Computed values

crystal	space group	system	theory	result
AgLa3ScTa3O14	R-3m	temperature: 300	Boltzmann equation in PET-MAD, on a structure that the potential relaxed and DFT didn't	MLIP-BTE fraction of phonon thermal conductivity arising from intermode tunneling at 300 K 25.68 %; four-phonon scattering rate normalized to the total rate for heat-carrying phonons at 300 K (BTE with MLP force constants) 11.9 %; Λ_50 at 300 K (phonon BTE, MLIP) 4.8 nm; BTE-calculated a-axis lattice thermal conductivity κ_L at T = 300 K using a machine learning potential (MLP) 2.80 W/(m K); bb component of the lattice thermal conductivity tensor at 300 K (BTE with MLIP force constants) 2.80 W/(m K); MLIP-based BTE lattice thermal conductivity along c at 300 K 2.62 W/(m K)
YAlC	Cmcm, no. 63	-	rev-vdW-DF2	V/N 16.2 Å³/atom
BaOs₂Si₂	Fddd, no. 70	(111) facet	r2SCAN meta-GGA	electron work function 2.91 eV
CdZnIn₄Sn₂As₈	C2, no. 5	-	HSE06 hybrid DFT	calculated E_gap 0.29 eV